crystal  space group  system  experiment  method  result
γ-Si3N4  Fd-3m, no. 227  +4.5% axial strain along [111] at fixed cross-section  unstrained Si3N4 (γ, spinel, Fd-3m): band gap 5.05 eV  DD-r2SCANH  computed direct band gap 4.896 eV
NaSrZnBi  F-43m  -  -  PBEsol  bulk modulus B 28 GPa